DFT results

ε-Ag3Sn (space group Pmmn), +4.5% shear strain between [010] and [001] | DFT-r2SCAN | computed band gap E$_{g}$: 0.00 eV; vs lab value: unstrained Ag3Sn (Pmmn): band gap 0 eV (a metal, no gap)
Ta5VPtSb (space group Pmm2) | PBEsol+DMFT | computed band gap E$_{g}$: 0.00 eV
Zn$_{2}$Rh$_{4}$TiGe (space group P4/mmm), under biaxial strain of +1% in the (001) plane | MGGAC | computed band gap E$_{g}$: 0.00 eV
Pd4Cu2InGa (space group I4/mmm) | LAK | computed band gap E$_{g}$: 0.00 eV
ZnCoSr$_{2}$O$_{2}$S$_{2}$ (space group P3m1) | DFT-PBEsol (remark: doubtful: the gap is so narrow that the bands may be crossed or inverted) | computed band gap E$_{g}$: 0.09 eV
Cd$_{3}$SbCl$_{3}$ (space group Pm) | DFT-r2SCAN | computed band gap E$_{g}$: 0.97 eV
C$_{3}$H$_{9}$Br$_{2}$ITe (space group C2/c) | PBEsol0 | computed band gap E$_{g}$: 3.84 eV
FeRuP$_{4}$ (space group P2/m), under biaxial strain of +1% in the (001) plane | DFT-HSE06 | computed band gap E$_{g}$: 1.09 eV